{"compound": "Sr2Hf2S7(20-1)", "space_group": "C2/m", "method": "r2SCAN+rVV10", "remark": "perhaps lowered by a distortion", "surface formation energy [J/m²]": 0.55}
{"compound": "cubic SrVO3", "space_group": "Pm-3m", "system": "double counting: following, bands: r2scan, kelvin: 600", "method": "r2SCAN+DMFT at 600 K, paramagnetic", "band gap of the paramagnetic state from DMFT [eV]": 0.0, "maximum single-axis long-lived local moment of the paramagnetic phase from DMFT [μB]": 0.39, "largest instantaneous local magnetic moment along one axis from DMFT [μB]": 1.56}
{"compound": "Mg3NbO5", "space_group": "P321", "method": "r2SCAN meta-GGA", "theoretical bandgap energy [eV]": 0.76}
{"compound": "Sr4Mn2NCl9", "space_group": "I-42m", "method": "r2SCAN+U+rVV10", "magnetic moment [μB per atom]": 0.00}
{"compound": "BiIrO3", "space_group": "P21/c", "system": "treated as non-magnetic", "method": "r2SCAN+rVV10", "theoretical density [g/cc]": 10.99, "cohesive energy Ec [eV per atom]": 4.75, "N(EF) [per eV per atom]": 0.337}
{"compound": "lanthanum orthoantimonate", "space_group": "P21/c", "method": "r2SCAN+rVV10", "theoretical bandgap energy [eV]": 3.88}
{"compound": "AgBe2AlS4", "space_group": "Pc", "method": "r2SCANh", "magnetic moment [μB per atom]": 0.00}
{"compound": "InVO3", "space_group": "R3c", "method": "r2SCAN+U", "theoretical density [g/cc]": 6.26, "signed distance to the hull of all other phases (positive above) [meV/atom]": 48}
{"compound": "Y2Ni2O5", "space_group": "Pmc21", "method": "r2SCAN+U", "ΔHf [eV per atom]": -2.65}
{"compound": "ferric phosphate", "space_group": "I41/amd", "measured": "FePO4 (heterosite, Pnma): formation enthalpy -299.6 kcal/mol", "method": "r2SCAN+U", "ΔHf [eV per atom]": -2.13}
{"compound": "NaScGaZr2N5", "space_group": "R3m", "method": "r2SCAN meta-GGA", "ΔHf [eV per atom]": -1.48}
{"compound": "VMn3C", "space_group": "Pm-3m", "method": "r2SCAN meta-GGA", "theoretical density [g/cc]": 6.11, "signed distance to the hull of all other phases (positive above) [meV/atom]": 168, "cohesive energy Ec [eV per atom]": 4.48, "N(EF) [per eV per atom]": 0.65}